{"compound": "cubic Y2O3", "space_group": "Ia-3", "system": "Cu on Y's site, on the Y site with 6 O neighbours at a mean 2.28 Å, net spin 2 μB at charge 0 and 1 μB at charge -1, in a metastable form at charge 0", "method": "HISS", "remark": "the host also self-traps holes; from an extrapolated curve; such barriers missed their lab check, and real ones can be far lower", "classical barrier to hole trapping by the defect in charge state -1, from configuration-coordinate curves [eV]": 0.05}
{"compound": "an extra Mo atom in amorphous Al2SiO5", "system": "charge 0, mean over cells' lowest sites", "method": "DD-PBE0 on r²SCAN geometries", "remark": "not checked against measurements; a learned potential made the glass; this method may prefer other sites", "solution energy referenced to the isolated Mo atom [eV]": -1.52}
{"compound": "4H-SiC", "system": "substitutional magnesium impurity at the silicon site adjacent to a fluorine interstitial, Si_k site, net magnetic moment 2 μB when the charge is +1 and 1 μB when it is 0", "method": "HSE06", "remark": "the spin is unsure; such energies were too low in their lab check", "vertical transition energy for radiative electron capture, initial charge state +1 [eV]": 2.25, "vertical electron photoionization energy of the defect in charge state 0 [eV]": 3.00, "vertical emission energy for radiative hole capture at charge state 0 [eV]": 0.14, "Franck-Condon photoionization energy for hole release from charge +1 [eV]": 0.89}
{"compound": "initially bare Ta(110), after adsorbing 13.0 Cl per nm²", "system": "reaction HCl(g) → Cl(surface) + 1/2 H2(g), 0.92 nm² cell", "method": "r²SCAN+rVV10", "remark": "this method missed its lab check", "average ΔE of reaction over the coverage range from zero to the present coverage [eV]": -1.97}
{"compound": "SiH3(NiPr2)/Si0.5Ge0.5(100) with OH bonded to the dimer Si and H bonded to the dimer Ge, alternating from side to side along the row", "system": "non-dissociative adsorption, θ = 0.82 nm⁻²", "method": "r²SCAN+rVV10", "remark": "not checked against measurements; one random arrangement of the alloy", "adsorption energy (negative if bound) [eV]": -0.73}
{"compound": "sinoite (Si2N2O)", "system": "antisite nitrogen on the oxygen sublattice adjacent to a hydrogen interstitial, energetically preferred configuration in each charge state", "method": "HSE06", "remark": "not checked against measurements", "(+/0) donor level above the valence band [eV]": 0.02, "shift per unit pressure of the (+1/0) defect level measured from the valence band edge, ET − EV [meV/GPa]": 9, "rate of change with pressure of EC − ET for the (+1/0) level [meV/GPa]": 49}
{"compound": "amorphous HfO2 on amorphous SiO2", "system": "Hf atom (bonded to 5 O at 1.95 to 2.42 Å and 1 F at 2.17 Å; bonded to the added F; 0.7 Å into the amorphous HfO2 from the interface) at an O vacancy with added F (charge +1; 1.2 Å into the amorphous HfO2 from the interface) in a stack", "method": "PBEsol ΔSCF on HSE06 geometries", "remark": "atoms' shifts narrowly missed their lab check; one small model of the interface; includes a wider rearrangement of the stack; the frozen core made Hf's shifts 21% too large in test molecules", "ΔBE (Hf 4f, same atom, with defect minus without) [eV]": 0.49, "Hf 4f binding-energy shift excluding final-state screening, vs. the same atom with no defect [eV]": 0.42, "final-state contribution to the Hf 4f core-level shift relative to the same atom without the defect [eV]": 0.07}
{"compound": "indium zinc oxide (amorphous, 1 In per 5 Zn)", "system": "Zn atom (neighbours O at 1.97, 1.98 and 2.00 Å; nearest metal Zn at 2.81 Å; 1.9 Å from the defect) at an O vacancy with one H 2.0 Å away (charge 0; as H on metal; the missing O was bonded to 4 Zn; the metals nearest to the vacant site are Zn at 1.9 Å, Zn at 1.9 Å, Zn at 2.3 Å, Zn at 2.4 Å and Zn at 3.4 Å)", "method": "HSE06 on r²SCAN geometries", "remark": "a learned potential made the glass; it may ionize in a larger cell; this form is never the stable one in HSE06", "s-channel spin population in the atom's projector augmented-wave sphere [electrons]": 0.050, "np↑ − np↓ within the atomic PAW sphere [electrons]": 0.044, "net spin of d character in the atom's projector augmented-wave sphere [electrons]": 0.004}